Computed values

When Au on Si's site in 4H-SiC [P63mc] (4H polytype, hexagonal (h) Si site, neutral, 3 unpaired electrons, 1e20 defects/cm³, averaged over directions) is calculated with PBEsol (partly with r2SCAN force constants) + T-matrix and Boltzmann transport (remark: the same calculation in r2SCAN missed its lab check; leaves out scattering by the defect's spin or reorientation; from a small supercell, whose images affect the defect strongly), the relative lowering of the 300 K lattice thermal conductivity is 69 % and the extra thermal resistivity at T = 300 K is 5.3 m K/kW.